Calculated properties

Cu2PbTe3 (Imm2) | PBEsol+D3 | density of states within about 0.2 eV of the Fermi level 0.561 states/eV per atom
BaMoBiO6 (P312, No. 149) | MN12-L | density of states within about 0.2 eV of the Fermi level 0.288 states/eV per atom
Ba2GaBi2 (Cmc21, No. 36) | EV93 | density of states within about 0.2 eV of the Fermi level 0.347 states/eV per atom
VPt3Zn2 (P4/mmm), -0.8% biaxial strain in the (001) plane | DFT (PBEsol) | density of states within about 0.2 eV of the Fermi level 0.496 states/eV per atom | energy relative to the unstrained cell 1.797 meV/atom | mean in-plane stress, positive in tension -2.659 GPa